Computed values

DFT (PBEsol) gives Ag2CdGeSe2Te2 (Fmm2) a heat of formation of -0.2 eV per atom.
DFT-LDA predicts that BiSb2Te4 (R-3m) has a heat of formation of -0.1 eV per atom.
DFT (PBEsol) predicts that PtMnYP2 (I-4m2) has a heat of formation of -1.0 eV per atom.
hybrid DFT (HSE06) gives Pd4RhSc5 (P4/mmm) (remark: doubtful: it includes the strain energy of another functional's geometry) a heat of formation of -1.1 eV per atom.